pristine TiN(100), reaction CCTBA → Co2(CO)6* + C6H10* (CCTBA = dicobalt hexacarbonyl tert-butylacetylene) at a full inhibitor layer of aniline (bound by aniline → C6H6N* + ½ H2; 4.5 per nm²), 1.78 nm² supercell by optB88-vdW//r2SCAN+rVV10 (remark: not checked against measurements; a surface atom is drawn up, over an unknown barrier; from a constrained structure, not a true saddle; its electronic state is in doubt; the inhibitors move aside, over an unknown barrier) => ETS − E(separated reactants) 4.58 eV, activation barrier from the adsorbed state 5.39 eV
amorphous SiO2 with 4.1×10¹⁴ OH/cm², reaction [C8H18O3P]* + Ru(tmm)(CO)3 → [C8H18O3P]Ru(tmm)(CO)2* + CO (Ru(tmm)(CO)3 = tricarbonyl(trimethylenemethane)ruthenium) at a full inhibitor layer of octylphosphonic acid (bound by OctPO3H2 + OH* → PC8H18O3* + H2O; 4.1 per nm²), less one molecule per cell,, 1.45 nm² supercell by HSE06-D3(BJ)//r2SCAN+rVV10 (remark: not checked against measurements; one patch of a glass that a learned potential made; the reference layer relaxed to a lower form; the slab has a lower form) => final-state energy with products adsorbed, relative to reactants at infinite separation 1.69 eV
bare Ru(0001) surface, reaction [C2H3O2]* + HfCp2Me2 → Me* + [C2H3O2]Hf(C5H5)2Me* (HfCp2Me2 = bis(cyclopentadienyl)dimethylhafnium) at a full inhibitor layer of acetic acid (bound by AcOH → C2H3O2* + ½ H2; 7.6 per nm²), less one molecule per cell,, 1.57 nm² supercell by rev-vdW-DF2//r2SCAN+rVV10 (remark: not checked against measurements; a product has no bond to the surface, and might desorb) => final-state energy with products adsorbed, relative to reactants at infinite separation -0.85 eV
hydroxylated m-HfO2(-111) (2.3 terminal OH/nm², 2.3 bridging OH/nm²), reaction Hf(NMe2)4 → Hf(NMe2)3* + NMe2* (Hf(NMe2)4 = tetrakis(dimethylamido)hafnium) at a full inhibitor layer of (dimethylamino)trimethylsilane (bound by SiMe3(NMe2) + H* → SiC3H9* + C2H7N; 3.1 per nm²), less one molecule per cell,, 1.31 nm² supercell by optB88-vdW//r2SCAN+rVV10 (remark: not checked against measurements; other bonds change too; the reference layer relaxed to a lower form) => final-state energy with products adsorbed, relative to reactants at infinite separation -0.53 eV